DFT results

freestanding ZrO2 membrane with (111) faces and 6 cation layers, derived from the polar oIII polymorph (Pca2_1), polar c axis, 1×2 supercell, 2 OH⁻ adsorbed on the positive surface and as many H⁺ on the negative, 2 Al substituting for Zr and 1 O vacancy, all per 92 Å² cell, dopants in the central layers by r²SCAN+rVV10 (remark: not checked against measurements; sensitive to the arrangement of H; its sign can depend on which middle layer the dopants took) -> change on doping in the vacuum-level step (polarization's positive face minus polarization's negative face) 0.14 eV